Computed values

Compound & Space group & Method & Remark & Lowest Γ-point phonon frequency excluding acoustic modes (imaginary reported as negative) [cm-1] \\
\hline
WGeSi & I4mm, #107 & MACE-MPA-0 (machine-learned potential) & - & 151.1 \\
Pt2Si & I4/mmm & PET-MAD-S 1.6 (machine-learned potential) & doubtful & 154.3 \\
ZrTa3C4 & Pmmm & PET-MAD-S 1.6 (machine-learned potential) & - & 68.08 \\
NbMoHfC & P-6m2, #187 & PBEsol & - & -40.12 \\